First-principles data

Calculations on cubic Er2CuAu in No. 225 with GGA-PBEsol yield a magnetic moment per atom of 1.25 μ_B/atom.
With SCAN+rVV10, we obtain for trigonal HfV2S2Se4 in No. 156 a magnetic moment per atom of 0.23 μ_B/atom.
With PBEsol+SOC, we obtain for tetragonal NbPd2Cu in No. 123 (remark: doubtful: a missing or small moment may come from starting with too little spin, or none) a magnetic moment per atom of 0.00 μ_B/atom.
Calculations on hexagonal TiNiAs in No. 194 (on the lattice of HfNiAs) with HSE12s yield a magnetic moment per atom of 0.05 μ_B/atom.